First-principles data

Si(110) covered with hydrogen except at the reacting site, band of the Si-H stretch of SiH bonded to three Si (2 modes per cell) at the reacting site after the step SbH3(g) → SbH2* + H* (at two bonded surface atoms (bare Si and bare Si)), lateral cell size 1.3 nm² by rev-vdW-DF2 (remark: the product may have lower forms) -> intensity-weighted mean harmonic frequency 2065 cm-1
Q³ α-cristobalite SiO$_2$(101) surface (4.9 SiOH nm⁻²), band of the bend of OH bonded to Si (mixed with the Si-O stretch of OH bonded to Si; 3 modes per cell) at the reacting site after the step O-H* + HfBr4 → O-HfBr3* + HBr, lateral cell size 1.6 nm² by r2SCAN+rVV10 (remark: such values missed their lab check in r2SCAN+rVV10; the product may have lower forms; less sure, as it couples to atoms that were held) -> intensity-weighted mean harmonic frequency 875 cm-1, harmonic wavenumber after deuteration (H → D) 723 cm-1